- Mg₂InN in R-3m: r2SCAN meta-GGA formation energy -0.56 eV/atom
- monoclinic gallium(III) sulfide, (001)-plane biaxial strain: +2.4%: DD-RSH-CAM calculated band gap 3.54 eV; vs measured: unstrained Ga2S3 (Cc): band gap = 2.8 eV
- PtAg3 in Pm-3m, -1% uniaxial strain along [001]: HISS (remark: without LO-TO splitting) highest zone-center phonon frequency 176 cm-1
- wolframite-type InVO4 in P2/c, -1.5% biaxial strain in the (001) plane: r2SCAN+rVV10 calculated band gap 1.98 eV
- PdNiSn in P4/nmm: DFT (PBEsol) lowest optical phonon at the zone centre (negative if imaginary) 52.52 cm⁻¹
- BeZn₃S₄ in P-43m, [001] axis strained uniaxially by -0.8%: PET-OMat-S (machine-learned potential) energy relative to the unstrained cell 0.220 meV/atom, uniaxial stress, positive in tension -0.511 GPa
- LaYSeS in R3m: r2SCAN meta-GGA resistivity from phonons at 300 K (in the basal plane) 26.67 μΩ cm, resistivity from phonons at 300 K (along c) 73.57 μΩ cm, electron-phonon coupling constant λ 0.348, electrons' mean free path at 300 K 7.153 nm
- FrBe2BO3F2 in R32: r2SCAN meta-GGA hole mass (harmonic mean over directions) 2.310 m_e